DFT results

Q: What does DFT-r2SCAN give for trigonal LuIn₂GaN₄ [P3m1] (remark: without LO-TO splitting)?
A: The maximum zone-center phonon frequency (no LO-TO splitting) is 665 cm^-1.

Task: estimate the PBEsol+D3(BJ) result for hexagonal AgCN [P6mm].
Answer: enthalpy of formation 0.61 eV/atom
Experimentally, AgCN (R3m) has a formation enthalpy of 146 kJ/mol (298 K).